Calculated properties

1. SrScInO4 in Cmc21: PBEsol bulk modulus B_0 147 GPa
2. B4P2AsSb in P-4m2: r2SCAN bulk modulus B_0 143 GPa
3. Ta2V2WMo in P4mm: PBEsol bulk modulus B_0 229 GPa
4. LaGa2Ge2 in P-3m1: PBEsol bulk modulus B_0 70 GPa